Calculated properties

1. Bi3SbTe6 (No. 8), neutral tellurium vacancy defect (site 4 of 6), pure-element reservoirs, 30-atom supercell: MACE-MPA-0+D3(BJ) (machine-learned potential) formation energy 1.56 eV